First-principles data

Compound & Space group & System & Method & Remark & Result \\
\hline
Sr2SH2 & P-3m1 & - & PET-OMAD-S (machine-learned potential) & - & elastic tensor component C44 28.56 GPa; Voigt-Reuss-Hill Poisson ratio ν_VRH 0.231; longitudinal sound velocity vl (polycrystalline) 4.726 km s⁻¹; transverse wave speed cT in a polycrystalline solid 2.794 km s⁻¹; θD from elastic constants 337.4 K \\
ZrPb₂S₅Se & No. 156 & - & DFT-LDA & - & lowest Γ-point phonon frequency excluding acoustic modes (imaginary reported as negative) 19.47 cm^-1 \\
SrSbPO₆ & No. 149 & - & LAK & - & CBM effective mass 0.45 mₑ \\
MgInAlO₄ & No. 160 & uniaxially strained by +2% along [0001] & PET-MAD-S 1.6+D3(BJ) (machine-learned potential) & - & strain energy per atom 3.072 meV/atom; uniaxial normal stress (compression negative) 4.394 GPa \\
Li₂YBiTe₄ & No. 10 & - & rev-vdW-DF2 & without LO-TO splitting & highest phonon wavenumber at q = 0 (without LO–TO splitting) 213 cm^-1 \\
C₃IN & No. 11 & at 6 GPa & r2SCAN+D3(BJ) & - & V/N 16 Å³ per atom \\
Ga₇P₂As₂Sb₃ & No. 119 & - & r2SCAN meta-GGA & - & CBM effective mass 0.06 mₑ \\
RuNiAl2 & Fm-3m & - & r2SCAN meta-GGA & - & electron-phonon coupling parameter 0.167; conduction-electron mean free path at 300 K 27.30 nm \\
Ba₄Pt₄Zn₃Cd & No. 44 & - & r2SCAN meta-GGA & - & V/N 27 Å³ per atom \\
CdZn₃SnO₆ & No. 160 & - & r2SCAN meta-GGA & - & reciprocal of the direction-averaged inverse hole effective mass 0.399 mₑ \\
CaYC₄ & No. 65 & uniaxially strained by +3% along [001] & optB88-vdW & without LO-TO splitting & highest phonon wavenumber at q = 0 (without LO–TO splitting) 1772 cm^-1 \\
CsSbCl₆ & No. 148 & - & DFT (PBEsol) & - & formation enthalpy -1.1 eV atom⁻¹ \\